Formula	Symmetry	Case	observed	Functional	Remark	Calculated lowest direct band-gap energy E_dir [eV]
ordered Sr2PCl0.5I0.5	No. 166	on the lattice of Ca4P2ClI	-	HSE06	-	1.911
HgIn4Sb4Se	R3m	+0.8% uniaxial strain along [11-20]	-	HSE06	-	0.163
BeHg3S2Se2	No. 35	-	-	HSE06	-	1.170
KNbO3	No. 38	-	-	B3PW91	-	4.538
BrCl5Rb2Ti	No. 107	+2.25% uniaxial strain along [110]	-	AM05	-	1.845
ClF3H2Na6	No. 8	-	-	DD-r2SCANH+SOC	-	7.451
AgBC4N4	No. 215	at 3 GPa	-	TASK	-	4.984
galena (PbS)	No. 225	+1% biaxial strain in the (110) plane	unstrained PbS (rocksalt, Fm-3m): smallest direct gap = 0.41 eV (300 K)	AM05	-	0.348
C42H24N16Te2	P-1	-	-	r2SCAN+D3(BJ)	doubtful: the gap is so narrow that the bands may be crossed or inverted	0.058
Sr4MgZnSb4	Cm	-0.75% biaxial strain in the (001) plane	-	GW (G0W0 from PBEsol)	-	1.289
TeS	P1	-	-	PBEsol	-	0.736
C8H8O2Te2	P-1	+1% biaxial strain in the (001) plane, other dimensions held	-	r2SCAN+D3(BJ)	-	0.613
AsNa3S4	No. 121	on the lattice of Ag3AsS4	-	PBEsol	-	2.278
Zr3PtS6Se2	P3m1	-1.5% biaxial strain in the (0001) plane	-	B3PW91	-	2.251
CS2	No. 136	-	-	HISS	-	4.430
Ca2CdO3	No. 164	-	-	DD-PBE0	-	4.719